With a collision-limit estimate on ωB97M(2)//PBE0-D3(BJ) with Lindemann falloff, we obtain for the gas-phase reaction CH3NCH2 → CH2NCH2 + H (remark: not checked against measurements) a log10(k_max / s⁻¹) at 300 °C in 100 Pa N2, with k_max an upper bound on the rate constant of -17.5.
Calculations on the gas-phase reaction Co(acac)3 → Co(acac)2 + acac (acac: acetylacetonate) with a collision-limit estimate on ωB97M(2)//PBE0-D3(BJ) with Lindemann falloff (remark: not checked against measurements; the products need a change of spin) yield a log10(k_max / s⁻¹) at 300 °C in 100 Pa N2, with k_max an upper bound on the rate constant of 0.1.
With transition-state theory on PBE0-D3(BJ) with Lindemann falloff, we obtain for the gas-phase reaction Sc(Me-amd)3 → Sc(CH3NC(CH3)NCH2)(Me-amd) + HMe-amd (HMe-amd: N,N'-dimethylacetamidine, Me-amd: N,N'-dimethylacetamidinate) (remark: the same calculation in ωB97M-V missed its lab check on main-group rates; the saddle lies below the separated products; a bond opens before this saddle, over an unknown barrier) a log10(k_max / s⁻¹) at 300 °C in 100 Pa N2, with k_max an upper bound on the rate constant of -8.2.
With a collision-limit estimate on CCSD(T)//PBE0-D3(BJ) with Lindemann falloff, we obtain for the gas-phase reaction BH2N(CH3)2 → BH2NCH3 + CH3 (remark: not checked against measurements) a log10(k_max / s⁻¹) at 300 °C in 100 Pa N2, with k_max an upper bound on the rate constant of -14.2.